Formula; Space group; System; Method; Result
Cr3 Ru1 V2; R-3m, no. 166; -; LDA; "density of states within about 0.2 eV of the Fermi level 1.660 states/eV per atom; largest spin moment on one atom 0.001 μB"
α-stannous oxide; -; uniaxial strain ε = +1.2% along [110]; LDA; "density of states within about 0.2 eV of the Fermi level 0.065 states/eV per atom; energy relative to the unstrained cell 1.349 meV/atom; uniaxial stress, positive in tension 2.212 GPa"